Calculated properties

1. wet-chemical oxidation by aqueous H₂O₂ of the Si-Si bond of Si(OH)F-Si on a Si(100)-like edge of a 10-atom Si cage cluster passivated with H, reactants plus 3 explicit H2O, etchant conc. 1 M, multistep oxidative route: LC-ωPBE-D3(BJ)/SMD//B3LYP-D4 (remark: this method missed its lab check) Gibbs energy of the reactant complex relative to the separated reactants (25 °C) 23.7 kJ/mol, Gibbs energy of the intermediate relative to the separated reactants (adduct, 25 °C) 48.1 kJ/mol, Gibbs energy of the second transition state relative to the separated reactants (Si-O forms, Si-Si breaks, O-O breaks and H transfer, 25 °C) 87.8 kJ/mol, Gibbs energy of the product complex relative to the separated reactants (25 °C) -497.5 kJ/mol
2. aqueous oxidation of the Si-Si bond of SiH3-SiH3 (a cluster model of silicon) by H2O2, reactants plus 3 explicit H2O, etchant conc. 1 M, multistep oxidative route: PBE0-D3(BJ)/SMD//B3LYP-D4 (remark: this method missed its lab check) Gibbs energy of the reactant complex relative to the separated reactants (25 °C) 27.6 kJ/mol, Gibbs energy of the first transition state relative to the separated reactants (Si-O forms and 2 H transfers, 25 °C) 97.3 kJ/mol, Gibbs energy of the intermediate relative to the separated reactants (adduct, 25 °C) 97.9 kJ/mol, Gibbs energy of the second transition state relative to the separated reactants (Si-O forms, Si-Si breaks, O-O breaks and H transfer, 25 °C) 122.2 kJ/mol, Gibbs energy of the product complex relative to the separated reactants (25 °C) -449.6 kJ/mol
3. breaking of the silicon-silicon bond in SiH₂(SiH₃)-SiH₃ (a molecular model of silicon) by NH₃ under aqueous conditions, 3 more waters included explicitly, 1 mol dm⁻³ etchant, proceeds directly with no adduct: r2SCAN-D4/SMD//B3LYP-D4 (remark: this method missed its lab check) Gibbs energy of the reactant complex relative to the separated reactants (25 °C) 32.8 kJ/mol, Gibbs energy of the first transition state relative to the separated reactants (Si-N forms and Si-Si breaks, 25 °C) 147.5 kJ/mol, Gibbs energy of the intermediate relative to the separated reactants (with the bond broken and a new group on the center, 25 °C) 142.9 kJ/mol, Gibbs energy of the second transition state relative to the separated reactants (2 H transfers, 25 °C) 140.6 kJ/mol, Gibbs energy of the product complex relative to the separated reactants (25 °C) -11.1 kJ/mol
4. aqueous Si(OH)₃-CH₂SiH₃ + HF reaction (Si-C cleavage, SiC or SiCO cluster model), 1 further explicit water, etchant at 1 mol/L, dissociative path: ωB97M-V/SMD//B3LYP-D4 (remark: this method missed its lab check) Gibbs energy of the reactant complex relative to the separated reactants (25 °C) 22.0 kJ/mol, Gibbs energy of the first transition state relative to the separated reactants (Si-C breaks and 2 H transfers, 25 °C) 164.6 kJ/mol, Gibbs energy of the intermediate relative to the separated reactants (with the bond broken and nothing in its place, 25 °C) 126.3 kJ/mol, Gibbs energy of the second transition state relative to the separated reactants (Si-F forms and 2 H transfers, 25 °C) 150.7 kJ/mol, Gibbs energy of the product complex relative to the separated reactants (25 °C) -80.7 kJ/mol